First-principles data

With r²SCAN, we obtain for Cu in dilute solid solution in Ru₂B₃ (P6₃/mmc) (remark: it replaces Ru) a solution enthalpy at the solid solubility limit of 2.08 eV and a volume change of -0.7 Å³ per solute atom.
With r²SCAN+rVV10, we obtain for Pd in dilute solid solution in coloradoite (HgTe) (remark: it replaces Hg) a solution enthalpy at the solid solubility limit of 1.20 eV and a volume change of -21.1 Å³ per solute atom.